Simulation summary

Crystal	Space group	Case	Functional	Remark	Electron effective mass [electron masses]
monoclinic Al3In2AsSb4	Cm	-	PBEsol+D3(BJ)	-	0.04
triclinic C8H6N2O2Se4	P-1	at 1.5 GPa	BEEF-vdW	doubtful	0.48
triclinic C27H20OSe2	P-1	-	LDA	-	3.92
tetragonal Al2ScLaO6	P4/mmm	[100], [001] shear strain component = +1.5%	LDA	-	0.64
BaLa2MgS5	I4/mcm	-	r2SCAN	-	0.54
rhombohedral SnPb4Se4Te	R3m	-	LAK	-	0.16
monoclinic Si2H2Cl4	P21/c	+0.5% strain applied along the [001] axis	LAK	doubtful	1.85
NaCuMnSe2	Cm	-0.8% biaxial strain in the (001) plane	r2SCAN	-	0.21
tetragonal HfCs2Br5I	I4mm	(110)-plane biaxial strain: -1%	PBEsol	doubtful	1.28
trigonal Al6Se5S	P3m1	(0001)-plane biaxial strain: -3%	HSE06+D3	doubtful	0.54
monoclinic zirconium dioxide	-	[100], [010] shear strain component = +6.75%	PBEsol	doubtful	1.55
rhombohedral Al2B2P3Sb	R3m	-	PBEsol	-	0.36
Sr3Al2O6	I4/mmm	+2.4% biaxial strain in the (100) plane	PBEsol+D3(BJ)	-	0.52
2H-barium nickelate	-	(11-20)-plane biaxial strain: -1%	PBEsol	doubtful	1.28
orthorhombic Sb4N6O	Pnnm	-	r2SCAN+D4	-	0.29
SrCaNI	P63mc	-	PBEsol	-	0.64
orthorhombic Ga3Al5N8	C222	-0.75% strain applied along the [100] axis	mBJ	-	0.38
rhombohedral LaRbS2	R-3m	-	PBEsol	-	0.64
Be2Zn2TeS3	Cm	-	GLLB-SC	doubtful	0.38
YAlCl6	C2	+1% biaxial strain in the (001) plane	r2SCAN+D3(BJ)	doubtful	1.35
rhombohedral TiHf3O8	R-3m	at 16 GPa	rSCAN	-	2.39
monoclinic C10H10Cl4N2Pt	C2/m	-	r2SCAN+rVV10+SOC	-	2.68
CaAl2S4	I422	+1.6% uniaxial strain along [100]	HSEsol	-	0.46
tetragonal CdNa2SiSe4	I-42m	-	PBEsol	-	0.19